Ge0.43Si0.15Sb0.07S0.35 glass was studied in r2SCAN with HSE06's shift (remark: a learned potential made the glass), where its refractive index at 1550 nm equals 3.441. As–Se–S glass (20 at.% As, 40 at.% Se and 40 at.% S) was studied in r2SCAN with HSE06's shift (remark: a learned potential made the glass), where its refractive index at 1550 nm equals 2.510. Within r2SCAN with HSE06's shift, Sb0.49Se0.24S0.27 glass (remark: a learned potential made the glass) is found to have a refractive index at 1550 nm of 3.437. Within r2SCAN with HSE06's shift, P0.09Te0.25Se0.66 glass (remark: a learned potential made the glass) is found to have a refractive index at 1550 nm of 3.328.